Calculated properties

1. BiTaSe4 (space group #10), 2D slab, 2 monolayers: PBE+D3(BJ) (remark: doubtful) DOS near EF (about ±0.2 eV) 0.129 states/eV per atom